Calculated properties

According to MS2, a Fe substitutional on vanadium (Fe_V) in KNaVF6 [F-43m, no. 216] (1 out of 4) (remark: doubtful: it includes the strain energy of another functional's geometry) has a substitutional energy of 4.72 eV.

At the DFT (LDA) level, Sb substituting for Se in Sn2S3Se [P3m1] (1 in 4) shows a substitutional energy of 1.41 eV.

According to RPBE, the (100) surface of PtNiGeSi [Pmn21] (5.2 Å film) has a computed band gap of 0.00 eV.

According to DFT (LDA), MgAl4 [P-1, no. 2] has a density of electronic states g(E) within roughly 0.2 eV on either side of the Fermi level of 0.379 states/eV per atom.

At the DFT-PBEsol level, a Sb substitutional on Mo (SbMo) in ordered W0.5Mo0.5OS [P-6m2, no. 187] ((0001) biaxial strain ε_∥ = -1% (ordered-cell indexing), 1 of 4 sublattice sites) shows a density of electronic states g(E) within roughly 0.4 eV on either side of the Fermi level of 0.289 states/eV per atom.

According to DFT-PBE, a Se substitutional on Sb (SeSb) (next to 1 Ga and 3 In) in In2GaAsSb2 [P3m1, no. 156] (1 out of 12) has a computed E_LUMO − E_HOMO of 0.000 eV.

At the HSE06@PBE level, the (010) surface of K3Na2Cl5 [Immm] (12.1 Å film) shows a computed direct gap E_g,dir of 6.249 eV.

At the r2SCAN+D4 level, Sb2Se2Te [R-3m, no. 166] shows an electron effective mass of 0.11 m₀.